Calculations on monoclinic GeP in C2/m, monoclinic with DFT-LDA yield a calculated band gap of 0.00 eV.
Calculations on cubic ScAgPb intermetallic in F-43m, cubic with DFT (PBEsol) yield a volume of 23.2 Å³/atom.
With r²SCAN+D3(BJ)-ATM, we obtain for tetragonal tin carbide (SnC) in P42/mnm, tetragonal (+0.5% uniaxial strain along [001]) a lowest optical phonon at the zone centre (negative if imaginary) of 47.79 cm⁻¹.
With r²SCAN0, we obtain for NaNO3 in R32 a calculated smallest direct gap of 6.728 eV.
With rev-vdW-DF2, we obtain for trigonal hafnium platinum sulfide (HfPtS4) in P-3m1, trigonal a formation energy of -1.11 eV/atom.
Calculations on ZnRhF6 in R-3 (+0.8% biaxial strain in the (0001) plane) with r2SCAN meta-GGA yield a lattice constant a of 5.018 Å, a lattice constant c of 13.58 Å, a density of 4.747 g/cm³, a mean distance to the nearest neighbour of 1.932 Å, a shortest distance from Rh to its first shell of neighbours of 1.920 Å and a longest distance from Rh to its first shell of neighbours of 1.920 Å.
With PBEsol+DMFT, we obtain for trigonal manganese sulfide (MnS2) in P-3m1, trigonal a largest lasting moment of a d shell in the paramagnet of 3.174 μB and a largest instantaneous moment of a d shell of 3.409 μB.
With DFT (PBEsol), we obtain for monoclinic CaSnC4N4S4 in C2, monoclinic a hole mass (harmonic mean over directions) of 0.820 m_e, a shear modulus (Hill average) of 16.40 GPa, a Young's modulus (Hill average) of 41.67 GPa, a Poisson's ratio (Hill average) of 0.271 and a longitudinal speed of sound in a polycrystal of 4.377 km/s.